First-principles data

Task: estimate the r2SCAN meta-GGA result for Eu1 O14 P5 (P2_1/c, #14).
Answer: E_form -2.44 eV/atom

Task: estimate the r2SCAN meta-GGA result for Al8 C7 Hf1 (R-3m, #166).
Answer: E_form -0.33 eV/atom